## wurtzite AlN with In on 4.17% of the cation sites and Lu on 4.17% of the cation sites, stress-free, one quasi-random Al44In2Lu2N48 cell
LDA results
remark: the same calculation in r2SCAN+rVV10 missed its lab check
thickness-mode electromechanical coupling coefficient kt²: 8.6 %

## SiC (space group P6_3mc, hexagonal), substitutional B on the C site at the (4,2) single Shockley stacking fault on the (0001) plane, 6H polytype, Zhdanov notation read towards the Si face, charge state -1
HSE06 on r2SCAN geometries results
remark: not checked against measurements
dopant segregation energy at the site closest to the fault plane, taken from the side of the polar fault with the lower dopant energy, negative values meaning segregation is favored: -0.043 eV

## hydroxylated monoclinic HfO2(-111), with 2.3 terminal OH and 2.3 bridging OH per nm², N atom (in C2H6HfN; bonded to 2 C and Hf) of the adsorbed product of the step O-H* + (O)2Hf(NMe2)2* → (O)3Hf(NMe2)* + HNMe2 (earlier: Hf(NMe2)4 binds at O-H and loses NMe2 as HNMe2, then the grafted group loses NMe2 as HNMe2 to another O-H), coverage 0.76 per nm²
PBEsol ΔSCF on r2SCAN+rVV10 geometries results
remark: its lab check passed, but had no case like this; the product may have lower forms
N 1s core-electron binding energy (CEBE) from the adsorbate-free substrate's vacuum level on a scale anchored to one measured line: 402.62 eV

## SiI3N(C(CH3)(NCH(CH3)2))(CH(CH3)2)* → iPr-amd* + SiI3* on the Si-terminated NiSi2(111) surface, iPr-amd: N,N'-diisopropylacetamidinate
optB88-vdW//rev-vdW-DF2 results
remark: not checked against measurements; a lower, chelated state may have been missed
ΔrE for separately adsorbed species: -1.73 eV